CaMg₅Cu₂ (Immm, no. 71) by r²SCAN+rVV10 → cell volume per atom 21.3 Å^3/atom
ZrTeS2 (Pm) by LDA → cell volume per atom 22.2 Å^3/atom
ordered Cu₂MgSi₀.₅Ge₀.₅Se₄ (Amm2, no. 38) by r²SCAN → cell volume per atom 22.3 Å^3/atom
SrBiVO₅ (P1̄, no. 2) by HSE → cell volume per atom 16.2 Å^3/atom
WNi₆Ga (P4/mmm, no. 123) by GGA-PBEsol → cell volume per atom 11.3 Å^3/atom
ordered CdS₀.₈Se₀.₂ (I4̄, no. 82) by Stillinger-Weber (force field) → cell volume per atom 25.4 Å^3/atom
VMo₆ (R3̄m, no. 166) by SevenNet-l3i5 (machine-learned potential) → cell volume per atom 15.6 Å^3/atom
SrAg₂SnS₄ (I222, no. 23) by AM05 → cell volume per atom 23.8 Å^3/atom
YSiO (R3̄m, no. 166) by r²SCAN → cell volume per atom 17.2 Å^3/atom
CaMg₄Ge₃ (P4/mmm, no. 123) by MACE-MPA-0 (machine-learned potential) → cell volume per atom 22.2 Å^3/atom
Mn₂PtCu (F222, no. 22) by SOGGA11 (remark: not the ground state) → cell volume per atom 14.5 Å^3/atom
ScZr2In3 (Cmmm) by GGA-PBEsol → cell volume per atom 21.3 Å^3/atom